Computed values

compound; space group; functional; result
Ag2BaSe2SiTe2; C2; r²SCAN+rVV10; "hole effective mass m_h* at 8° from the (001) normal 0.23 m_0; hole effective mass along the b axis 0.29 m_0; hole mass 8° off the a-axis 0.63 m_0"
Ca5Mn4O9; Cm; r²SCAN+U; "hole effective mass along the b axis 6.9 m_0; hole effective mass along c 19 m_0; hole effective mass perpendicular to the bc plane 29 m_0"
C7H7KO6S; P-1; r²SCAN+rVV10; "hole effective mass along the b axis 1.3 m_0; hole effective mass m_h* at 13° from the (001) normal 23 m_0"
CsGaO10P2U; P-1; r²SCAN; "hole mass 19° off the c-axis 6.1 m_0; hole mass 17° off the a-axis 18 m_0"
K2LiP2Ti; Ibam; r²SCAN; "hole effective mass along c 3.4 m_0; hole effective mass along the b axis 17 m_0"
C9H3N3; C2/c; r²SCAN+rVV10; "effective mass of holes at 2° to the bc-plane normal 2.3 m_0; hole mass 2° off the c-axis 12 m_0; hole effective mass along the b axis 14 m_0"
K2Na2STe; P4mm; r²SCAN+rVV10; ab-plane hole mass 0.88 m_0
AgCuO4P; Pbca; r²SCAN; "hole effective mass along the b axis 3.0 m_0; effective mass of holes in the a direction 8.1 m_0"
Ba12Cl5F19; P-62m; r²SCAN; hole effective mass along c 5.1 m_0
Cr2Mn3O8; C2/m; r²SCAN+U; "effective mass of holes in a direction inclined at 11° to [101] 2.5 m_0; hole effective mass along the b axis 2.8 m_0; effective mass of holes in a direction inclined at 22° to [10−1] 6.2 m_0"
F5KZr; P-1; r²SCAN; effective mass of holes in the a direction 19 m_0
C8H13F2N3O3S; P21; r²SCAN+rVV10; "effective mass of holes in the a direction 2.2 m_0; hole effective mass along the b axis 22 m_0; hole effective mass perpendicular to the ab plane 45 m_0"
C14H11NO2; P-1; r²SCAN+rVV10; "hole mass 18° off the c-axis 5.4 m_0; effective mass of holes at 10° to the ac-plane normal 9.2 m_0"
CaHgO8S2; P-3m1; r²SCAN; "ab-plane hole mass 2.6 m_0; hole effective mass along c 2.6 m_0"
HgNi2O6Te; R3; r²SCAN+U; "ab-plane hole mass 2.3 m_0; hole effective mass along c 5.7 m_0"
BLiO4Si; I-4; r²SCAN; "ab-plane hole mass 3.0 m_0; hole effective mass along c 3.1 m_0"